Simulation summary

Task: estimate the r²SCAN result for a Zn atom (neighbours O at 1.94, 1.96, 1.97 and 2.13 Å; nearest metal Ga at 2.79 Å; 2.54 Å from the defect) at interstitial H (charge +1; as a hydroxyl; nearest metals Zn at 2.5 Å, Zn at 2.5 Å, Zn at 2.5 Å, In at 2.6 Å and Zn at 3.1 Å) in amorphous In-Ga-Zn-O (In:Ga:Zn = 1:3:6) (remark: such values missed their lab check; a learned potential made the glass).
Answer: C_Q(⁶⁷Zn) 23.4 MHz and ηQ 0.28

Q: What does HSE06 ΔSCF on r²SCAN geometries give for an O atom (neighbours Ga at 1.83 Å (which has 4 O), Zn at 1.87 Å (4 O), Zn at 2.05 Å (5 O), Zn at 2.24 Å (5 O); 3.67 Å from the defect) at an O vacancy holding one H (charge -1; as H on metal; the missing O was bonded to 2 In and 1 Zn; nearest metals In at 2.0 Å, In at 2.1 Å, Zn at 2.4 Å, Ga at 2.8 Å and Ga at 2.9 Å) in a-InGaZnO₄ (remark: not checked against measurements; a learned potential made the glass; metals trap two of the electrons, and in HSE06 such forms are almost never as stable as charge +1; without the cell's charged background, about 0.2 eV higher per unit of positive charge)?
A: The O 1s XPS binding energy shift vs. the mean over O atoms in the defect-free film is -0.23 eV.

Task: estimate the B2GP-PLYP-D3(BJ)//ωB97X-D3(BJ) result for the gas-phase dissociative electron attachment e⁻ + Ge(CH2tBu)Cl3 → Ge(CH2tBu)Cl2 + Cl⁻ (remark: not checked against measurements).
Answer: 0 K thermochemical limit for the reaction 0.44 eV

Task: estimate the HSE result for the W_Hf defect in ordered Hf₀.₅Zr₀.₅O₂ in Pc, #7 (total spin moment of 1 μB in the +1 charge state and 2 μB in the 0 charge state).
Answer: (+1/0) defect level above the top of the valence band 3.45 eV and (+1/0) defect level below the bottom of the conduction band 2.17 eV